[HSE06] Sr2CoPdO6 (P-1, triclinic): calculated minimum vertical gap between the valence and conduction bands = 1.33 eV
[HSE06] Tl2SrUS4 (P2/m, monoclinic): calculated minimum vertical gap between the valence and conduction bands = 2.49 eV
[HSE06] Cs2RuO3 (P-62c, hexagonal): calculated minimum vertical gap between the valence and conduction bands = 3.42 eV
[HSE06] C18H26N4O10S2 (P-1, triclinic): calculated minimum vertical gap between the valence and conduction bands = 4.05 eV, calculated E_gap with SO coupling = 3.98 eV
[r2SCAN] Li4PdGeO6 (C2, monoclinic): calculated minimum vertical gap between the valence and conduction bands = 2.56 eV
[r2SCAN+U+rVV10] MnSn3Br6Cl2 (C2/m, monoclinic): calculated minimum vertical gap between the valence and conduction bands = 2.48 eV, calculated E_gap with SO coupling = 2.19 eV
[HSE06] K3FeS3 (P2_1/c, monoclinic): calculated minimum vertical gap between the valence and conduction bands = 2.89 eV
[HSE06] ZnInRhO4 (Imma, orthorhombic): calculated minimum vertical gap between the valence and conduction bands = 2.63 eV, calculated E_gap with SO coupling = 2.64 eV
[HSE06] CaPbCdO2Cl2 (Cm, monoclinic): calculated minimum vertical gap between the valence and conduction bands = 4.14 eV, calculated E_gap with SO coupling = 3.84 eV, calculated minimum direct band gap with spin-orbit coupling = 3.91 eV
[r2SCAN+rVV10] KTlBeCl4 (P2_1/m, monoclinic): calculated minimum vertical gap between the valence and conduction bands = 5.21 eV, calculated E_gap with SO coupling = 4.68 eV
[HSE06] C3H10CdCl3N (Pnma, orthorhombic): calculated minimum vertical gap between the valence and conduction bands = 5.77 eV, calculated E_gap with SO coupling = 5.76 eV
[HSE06] Ra3RhO6 (C2/m): calculated minimum vertical gap between the valence and conduction bands = 1.57 eV